First-principles data

Calculations on the band of the umbrella of SiH3 bonded to Ge (one mode per cell) at the reacting site after the step SiH3Cl(g) → SiH3* + Cl* (at the two atoms of one dimer (bare Ge and bare Ge)) on otherwise H-covered Si(001)-2×1 (2.4 nm² cell) with r2SCAN+rVV10 (remark: the product may have lower forms) yield a harmonic wavenumber of 849 cm-1 and a harmonic wavenumber with D in place of H of 629 cm-1. With r2SCAN+rVV10, we obtain for the band of the Si-O stretch of OH bonded to Si (mixed with the motion of the slab's own bonds; one mode per cell) at the reacting site after the step O-H* + SiPh(OMe)3 → O-SiPh(OMe)2* + MeOH on a-SiO2 (4.1 OH/nm²) (in-plane cell area of 1.5 nm²) (remark: such values missed their lab check in r2SCAN+rVV10; one small patch, and a learned potential made the glass; the product may have lower forms) a harmonic wavenumber of 967 cm-1 and a harmonic wavenumber with D in place of H of 979 cm-1.